Computed values

GGA-PBEsol predicts that the (001) surface of LaPtAl in Pnma (3.9 Å film) has a WF of 2.41 eV.